Computed values

crystal  space group  method  remark  result
HgAg2GeSe2S2  C2  r²SCAN+rVV10  -  K0 41 GPa
TaMgNdCaO6  Pc  HSE06 hybrid DFT  4f moments left out  net magnetization 0.00 μ_B/atom
SnTi3O8  P2  HSE06 hybrid DFT  -  electronic dielectric constant 5.29; lowest zone-center optical phonon frequency 130 cm^-1; highest zone-centre phonon wavenumber with the longitudinal-optical (LO) correction 849 cm^-1
CdAg2SiSe2S2(101) surface  C2  r2SCAN meta-GGA  -  specific surface energy 0.39 J m-2